Simulation summary

We ran r2SCAN+rVV10 on a Pca2_1 ZrO2 (010) slab in vacuum (6 cation layers) (biaxially strained by -3%, bare surfaces, polar axis [001]) (remark: not checked against measurements) and found that its xx component of the bulk stress tensor at equal strain (x along the 4.93 Å in-plane cell vector, positive for tension) is -11.55 GPa, its σyy of the identically strained bulk (in-plane y ⊥ 4.93 Å lattice vector, tensile > 0) is -12.65 GPa, its magnitude of the in-plane shear stress along the 4.93 Å cell edge in the bulk crystal at the same strain is 0.02 GPa, its surface excess stress parallel to the cell edge of length 4.93 Å (positive values indicate tension) is 4.06 N/m, its surface stress perpendicular to the 4.93 Å cell edge (tensile positive) is 5.98 N/m and its absolute in-plane shear surface stress parallel to the 4.93 Å cell edge is 0.76 N/m.